Simulation summary

When the reaction Ir(MeCp)(chd)* → Ir(cyclo[C(CH2)CHCHCHCH])(chd)* + H* on Ir(211) precovered with 5.5 H per nm² (1.82 nm² cell, chd: 1,3-cyclohexadiene) is calculated with harmonic transition-state theory on r²SCAN+rVV10//rev-vdW-DF2 (remark: the same calculation in rev-vdW-DF2 missed its lab check on clean surfaces' barriers; an adsorbate's ring lies on the surface, and has nearly left its metal; may be too fast, as any rise to the separated fragments isn't counted), the base-10 logarithm of the forward reaction rate constant in s⁻¹ at 200 °C is 9.6, the base-10 logarithm of the forward reaction rate constant in s⁻¹ at 300 °C is 10.3 and the base-10 logarithm of the forward reaction rate constant in s⁻¹ at 400 °C is 10.7. When the reaction Rh(Me-amd)(CO)2* → Rh(Me-amd)(CO)* + CO* on Rh(111) precovered with 10.2 Si per nm² (1.57 nm² cell, Me-amd: N,N'-dimethylacetamidinate) is calculated with harmonic transition-state theory on rev-vdW-DF2 (remark: this method missed its lab check on clean surfaces' barriers; the surface itself rearranges; the barrier may be too high, as the path starts above the reactants' lowest state; may be too fast, as any rise to the separated fragments isn't counted), the base-10 logarithm of the forward reaction rate constant in s⁻¹ at 200 °C is 2.7, the base-10 logarithm of the forward reaction rate constant in s⁻¹ at 300 °C is 4.4 and the base-10 logarithm of the forward reaction rate constant in s⁻¹ at 400 °C is 5.6. We ran harmonic transition-state theory on r²SCAN+rVV10//rev-vdW-DF2 on the splitting of surface-bound NH$_{3}$ into surface-bound NH$_{2}$ and one H adatom on Ru(10$\bar{1}$5) with C6H5C2H5 preadsorbed at an areal density of 1.8 nm⁻² (1.69 nm² cell, PhEt: ethylbenzene) (remark: the same calculation in rev-vdW-DF2 missed its lab check on clean surfaces' barriers) and found that its base-10 logarithm of the forward reaction rate constant in s⁻¹ at 200 °C is 4.0, its base-10 logarithm of the forward reaction rate constant in s⁻¹ at 300 °C is 5.6, its base-10 logarithm of the forward reaction rate constant in s⁻¹ at 400 °C is 6.8 and its log₁₀(k_−1/s⁻¹), reverse step, per site with θ = 1 for each reacting adsorbate, T = 300 °C is -2.5.